First-principles data

According to DFT-r2SCAN, Ir₇In (No. 225) has a near-Fermi-level density of states (DOS, window half-width ≈ 0.2 eV) of 0.697 states/eV per atom.